First-principles data

amorphous InGaZnO4 of low density (5.24 g/cm³), O atom (bonded to 1 In, 1 Ga and 2 Zn at 1.83 to 2.17 Å), defect-free, quenched sample 2 by LAK on r2SCAN geometries (remark: such values missed their lab check; a learned potential made the glass; the sign means little, as η is near 1) => ¹⁷O quadrupolar coupling constant C_Q 3.02 MHz
a-Si3N4 with 4.3 NH2/nm² and 4.3 NH/nm², reaction N-H* + MoCl5 → N-MoCl4* + HCl at a full inhibitor layer of octylphosphonic acid (bound by OctPO3H2 + NH2* → PC8H18O3* + NH3; 4.3 per nm²), less one molecule per cell,, 1.16 nm² cell by rev-vdW-DF2//r2SCAN+rVV10 (remark: not checked against measurements; its edge-sharing tetrahedra may be unusually reactive; one patch of a glass that a learned potential made; the reference layer relaxed to a lower form; the slab has a lower form) => overall reaction energy, separated reactants to separated products 2.20 eV
chlorinated monoclinic HfO2(-111), with 9.2 Cl per nm², ligand transfer Cl* + BBr3 → Br* + BClBr2, which hands Br to a top Hf atom (originally bonded to 4 O and 3 Cl), 1.31 nm² cell by ωB97M-V//r2SCAN+rVV10 (remark: r2SCAN+rVV10 missed its lab check on barriers; a lower path may exist; includes the strain of a crowded layer) => activation energy E_a, referenced to the adsorbed state 1.66 eV, transition state energy with respect to the separated reactants 1.20 eV, overall activation energy with desorption included, taken as the largest climb from any state to a later one 1.66 eV
substrate-free alpha-Al2O3 film (R-3c corundum) with (01-12) orientation and 8 layers of cations, indexed on a 4.8 × 4.8 × 13.0 Å cell, bare by r2SCAN+rVV10 (remark: not checked against measurements; the k-mesh can miss a band edge) => electron affinity (EA) based on the bulk conduction band edge, averaged over the top and bottom surfaces 0.10 eV
crystalline Re(CO)5Br, molecular crystal, space group Pnma, 4 formula units per primitive cell by rev-vdW-DF2 (remark: this method missed its lab check on differences between like compounds; melting and decomposition are ignored; this method overstates metal-organics' vapor pressures, on average over tenfold; this functional's sublimation energies depend on the pseudopotentials) => log10 of the 0 °C saturation vapor pressure in Pa 0.0, log10 of the 25 °C saturation vapor pressure in Pa 1.3, log10 of the 50 °C saturation vapor pressure in Pa 2.5, log10 of the 100 °C saturation vapor pressure in Pa 4.2, T_sub(P_vap = 1 Torr) 315 K
dissociation of adsorbed SiF3CH3 into adsorbed CH3 and SiF3 on the Si-terminated TaSi2(10-12) surface by rev-vdW-DF2 (remark: not checked against measurements) => reaction energy for separately adsorbed reactants and products -0.26 eV
gas-phase dissociative electron attachment e⁻ + AlMe2I → AlMeI⁻ + CH3 by r2SCAN-D4//ωB97X-D3(BJ) (remark: not checked against measurements) => 0 K thermochemical threshold energy 1.63 eV
elementary step *SiH3OC(CH3)(CHC(CH3)(O)) → *acac + *SiH3 over IrSi(011) (Si-terminated, cell with b < a < c), acac: acetylacetonate by harmonic transition-state theory on optB88-vdW//rev-vdW-DF2 (remark: the same calculation in rev-vdW-DF2 missed its lab check on barriers; a lower, chelated state may have been missed; the path may rise further; it probably has a faster way to split; only an estimate, as no saddle converged; further bonds break past the saddle) => log10(k_1/s⁻¹), forward step, T = 200 °C 3.1, log10(k_1/s⁻¹), forward step, T = 300 °C 4.9, log10(k_1/s⁻¹), forward step, T = 400 °C 6.2